Calculated properties

When LaAu [Pnma] is calculated with HSE06, the average DOS within approximately ±0.2 eV of the Fermi level is 0.623 states/eV per atom.
We ran HSE06 on a neutral W vacancy in WNi6Ga [P4/mmm] (32-atom cell, from the pure elements) (remark: doubtful: it includes the strain energy of another functional's geometry) and found that its formation energy is 0.28 eV.
We ran r2SCAN+rVV10 on CoN2O2I [Pnma] and found that its calculated widest band gap in the vicinity of the Fermi level is 1.641 eV and its calculated occupied-unoccupied gap is 1.641 eV.
We ran r2SCAN on CdHg4SeS4 [P1] and found that its theoretical density is 6.983 g cm⁻³, its mean distance to the closest neighbouring atom is 2.568 Å, its unit-cell edge length a is 5.979 Å, its b is 7.315 Å, its lattice parameter c is 7.321 Å and its average bond length from Se to its 4 closest atoms is 2.667 Å.
When Nb on the Se site in Na2H4NiSe2O10 [P-1] (1 in 4) is calculated with PBEsol (remark: doubtful), the calculated widest band gap in the vicinity of the Fermi level is 0.738 eV.
We ran MS-PBEl on monoclinic Pt3Si and found that its average DOS within approximately ±0.4 eV of the Fermi level is 0.344 states/eV per atom.
We ran HSE06 on the (100) surface of YNbSi [P4/nmm] (13.9 Å film) and found that its average DOS within approximately ±0.2 eV of the Fermi level is 0.751 states/eV per atom.
We ran PBEsol on the (0001) surface of Pt3Pd [P63/mmc] (9.3 Å film) and found that its work function φ is 5.68 eV.
We ran HSEsol on the (110) surface of CrGeO4 [I41md] (6.6 Å film) and found that its maximum local spin moment is 1.990 Bohr magnetons.
We ran r2SCAN on a neutral interstitial O atom in CrNiGe [Cmcm] (24-atom cell) and found that its average DOS within approximately ±0.4 eV of the Fermi level is 0.462 states/eV per atom, its net spin magnetization integrated over the cell is 0.022 Bohr magnetons and its maximum local spin moment is 3.124 Bohr magnetons.
When a neutral vacant Se site in Ni3Bi2Se2 [I213] (28-atom cell, from the pure elements) is calculated with HSE06 (remark: doubtful: it includes the strain energy of another functional's geometry), the formation energy is 2.46 eV.
We ran PBEsol on Co on the Cr site in NaCrSe2 [P-3m1] (1 in 9) and found that its net spin magnetization integrated over the cell is 24 Bohr magnetons and its maximum local spin moment is 2.929 Bohr magnetons.
When a neutral vacant As site (site 7 of 8) in In4Ga3AlAs8 [Pm] (32-atom cell, from the pure elements) is calculated with r2SCAN, the formation energy is 3.00 eV.
We ran PBEsol on a neutral vacant Sn site (site 1 of 2) in HfSn3O8 [Immm] (24-atom cell) and found that its avg. 1NN radial relaxation around the defect (+ outward, − inward) is 0.156 Å and its max. displacement of host atoms is 0.376 Å.
When a neutral Hg-on-Zn antisite (site 3 of 3) in Hg3Zn3S2Se4 [P3m1] (48-atom cell) is calculated with HSE06, the calculated widest band gap in the vicinity of the Fermi level is 0.627 eV and the calculated occupied-unoccupied gap is 0.627 eV.
When Ni substituting for Mg in ilmenite-type MgGeO3 [R-3] (1 in 8) is calculated with WC (remark: doubtful: it includes the strain energy of another functional's geometry), the substitution energy is 4.60 eV.
We ran r2SCAN on Sb on the Si site (site 2 of 2) in Ti10Ge3Si3 [Amm2] (1 in 6) and found that its substitution energy is 0.81 eV.
We ran HSE06 on F substituting for O (site 2 of 2) in Ta2VO6 [P42/mnm] (1 in 24) (remark: not the ground state) and found that its unit-cell edge length a is 4.786 Å, its lattice parameter c is 9.138 Å, its avg. dopant–NN distance (3 neighbors) is 2.195 Å and its relative variation of the volume per atom is 0.420 %.
We ran r2SCAN on Ga substituting for Sn (site 3 of 4) in MgLa2Sn9 [P4/mmm] (1 in 18) and found that its average DOS within approximately ±0.4 eV of the Fermi level is 0.465 states/eV per atom.
We ran HSE06 on C substituting for P in Ba4GeP [P4/mmm] (1 in 4) and found that its substitution energy is 5.28 eV.
We ran r2SCAN on FeRuCo6Ni6 [Amm2] and found that its average DOS within approximately ±0.4 eV of the Fermi level is 0.868 states/eV per atom, its spin polarization P close to the Fermi level is -58.37 %, its maximum local spin moment is 3.021 Bohr magnetons and its ΔH_mix relative to RuCo3Ni3 (I4mm) and FeCo3Ni3 (I4mm) is -7.216 meV per atom.
We ran GLLB-SC on Ga2GeTe [I-42d] and found that its electron band mass is 0.03 m_e.
When Pb on the In site in LaAuZn2In [I-4m2] (1 in 5) is calculated with r2SCAN, the substitution energy is 0.28 eV.
We ran HSE12s on the (110) surface of V5Cr3 [P4/mmm] (4.1 Å film) (remark: doubtful: it includes the strain energy of another functional's geometry) and found that its surface energy σ is 3.14 J/m2.
When Y2HfPt3Si4 [P-4m2] is calculated with r2SCAN, the unit-cell edge length a is 4.137 Å and the lattice parameter c is 10.55 Å.
When the (100) surface of TmMn2Ge2 [I4/mmm] (3.9 Å film) is calculated with PBEsol (remark: doubtful), the average DOS within approximately ±0.2 eV of the Fermi level is 2.356 states/eV per atom.
We ran PET-MAD-S 1.6 (machine-learned potential) on the (110) surface of K2LiInAs2 [Cmce] (9.9 Å film) and found that its surface energy σ is 0.53 J/m2.
When a neutral vacant O site (next to 2 Cr) in Sr3TiCr2O9 [P3m1] (45-atom cell, from the pure elements) is calculated with PBEsol, the formation energy is 3.37 eV.
When Au2Pd3Sn2 [C2/m] is calculated with OFR2 (remark: doubtful: it includes the strain energy of another functional's geometry), the formation energy from the elements is -0.31 eV per atom.
When a sheet of CdAt2 [P-3m1] (2 layers) is calculated with HSE06+D3, the cleavage energy is 0.16 J/m2.
When a neutral vacant Zn site in Ti4ZnGe7 [I-4m2] (48-atom cell, from the pure elements) is calculated with PBEsol, the formation energy is 1.41 eV.
We ran HSE06 on the (100) surface of Ti2IrGe2 [P4/mnc] (12.8 Å film) and found that its average DOS within approximately ±0.2 eV of the Fermi level is 0.382 states/eV per atom.